Computed values

When the (110) surface of RbKCdO2 (I4mm) (11.3 Å film) is calculated with SOGGA, the electron affinity is 2.25 eV.

We ran HSEsol on a neutral sulfur vacancy (site 4 of 5) in a sheet of Mo3S5Te (27-atom cell) (remark: doubtful) and found that its electron affinity is 3.96 eV.